With MACE-MPA-0 (machine-learned potential), we obtain for Ga2AlAs3 (Cm) a vt (polycrystal) of 2.668 km s⁻¹ and an elastic Debye temperature θD of 309.2 K. With PBEsol, we obtain for BeHgZn3Se5 (Imm2) a vt (polycrystal) of 2.145 km s⁻¹ and an elastic Debye temperature θD of 253.4 K. Calculations on CoNi2PtW2 (P4mm, tetragonal) with PBEsol yield a vt (polycrystal) of 2.584 km s⁻¹ and an elastic Debye temperature θD of 368.0 K. Calculations on NiAgSn6 (P3) with PET-OMat-S (machine-learned potential) yield a vt (polycrystal) of 0.792 km s⁻¹ and an elastic Debye temperature θD of 92.21 K.